ordered Mg0.25Cd0.75O (space group Cm, #8) (P = 5 GPa) was studied in DFT-PBEsol, where its computed smallest valence-to-conduction band gap at the same k-point equals 0.264 eV.

Within PW91, a 2D slab of CoBrCl (ε_biax = +1.5% in plane) is found to have a total magnetic moment per atom of 1.00 Bohr magnetons per atom.